DFT results

r2SCAN+rVV10 run on MAX-phase CGaTa2, point defect W_Ta, 1 in 16 finished: substitution energy = 1.31 eV
WC run on tetragonal ordered Ga0.75Al0.25P (space group I-42m), point defect Ge_Ga (site 2 of 2), 1 in 15 (remark: doubtful: it includes the strain energy of another functional's geometry) finished: substitution energy = 1.55 eV
r2SCAN run on L12 Rh3Ta, point defect Li_Rh, 1 in 24 finished: substitution energy = 1.30 eV
r2SCAN run on rock-salt tin monoselenide (space group Fm-3m), point defect Nb_Sn, 1 in 16 finished: substitution energy = 0.66 eV
HSE06 run on BaAuSn3 (space group I4mm), Cd substituting for Au, 1 in 5 (remark: doubtful) finished: substitution energy = 0.86 eV
r2SCAN run on cubic CIn2OY6 (space group Fm-3m), point defect B_O, 1 in 4 finished: substitution energy = 6.08 eV
PET-OMAD-S (machine-learned potential) run on trigonal As2Cd2Sr (space group P-3m1), point defect Cu_Cd, 1 in 12 finished: substitution energy = 0.81 eV
r2SCAN+rVV10 run on orthorhombic antimony sulfide, point defect Be_Sb (5-fold site), 1 in 16 finished: substitution energy = 0.11 eV
MACE-MPA-0 (machine-learned potential) run on rhombohedral MoS3SeTa (space group R3m), point defect Te_Se, 1 in 4 (remark: doubtful: it includes the strain energy of another functional's geometry) finished: substitution energy = 0.60 eV
HSE06 run on AlB2-type hafnium diboride (space group P6/mmm), point defect Rh_Hf, 1 in 8 finished: substitution energy = 4.41 eV
vdW-DF-cx run on Sr2AlNbO6 (space group Fm-3m), Mo substituting for Al, 1 in 4 (remark: doubtful: it includes the strain energy of another functional's geometry) finished: substitution energy = 4.33 eV
r2SCAN run on Ca2BiSbO6 (space group R-3), W substituting for Sb, 1 in 4 (remark: doubtful) finished: substitution energy = -1.62 eV
PET-OMat-S (machine-learned potential) run on tetragonal Al4CuTi (space group I4/mmm), point defect Fe_Cu, 1 in 4 finished: substitution energy = 0.05 eV
rev-vdW-DF2 run on trigonal As2Bi4Se3 (space group P-3m1), point defect Sn_As, 1 in 8 finished: substitution energy = 0.95 eV
LDA run on orthorhombic BaGa3Ir2 (space group Cmcm), point defect Al_Ga (6-fold site), 1 in 12 (remark: doubtful: it includes the strain energy of another functional's geometry) finished: substitution energy = -0.53 eV
LDA run on orthorhombic As3BGaIn (space group Imm2), point defect Sn_In, 1 in 5 (remark: doubtful: it includes the strain energy of another functional's geometry) finished: substitution energy = 0.89 eV
LDA run on orthorhombic ordered ScAs0.25Sb0.75 (space group Cmmm), point defect Sn_Sb (site 2 of 2), 1 in 12 (remark: doubtful: it includes the strain energy of another functional's geometry) finished: substitution energy = 1.20 eV
r2SCAN+rVV10 run on hexagonal CN3NbW3 (space group P-6m2), point defect Mo_W, 1 in 9 finished: substitution energy = -0.36 eV
PET-OMat-S (machine-learned potential) run on trigonal NbS6Se4Sn4 (space group P3m1), point defect Te_Se (site 3 of 4), 1 in 12 (remark: doubtful: it includes the strain energy of another functional's geometry) finished: substitution energy = 0.65 eV
PBEsol run on Sc5MoN6 (space group C2/m), O substituting for N (site 2 of 2), 1 in 18 finished: substitution energy = -2.43 eV
LDA run on TaNO (space group C2/m), Re substituting for Ta (next to 3 N and 3 O), 1 in 12 (remark: doubtful: it includes the strain energy of another functional's geometry) finished: substitution energy = 5.36 eV
r2SCAN+rVV10 run on Cu3Au-type Pt3Ti, point defect Bi_Pt, 1 in 24 finished: substitution energy = 3.88 eV
HSE06 run on tetragonal PdO (space group P42/mmc), P substituting for O, 1 in 16 finished: substitution energy = 1.56 eV
r2SCAN+SOC run on orthorhombic Ca2CuO3 (dicalcium cuprate) (space group Immm), point defect In_Cu, 1 in 5 (remark: doubtful: it includes the strain energy of another functional's geometry) finished: substitution energy = 0.59 eV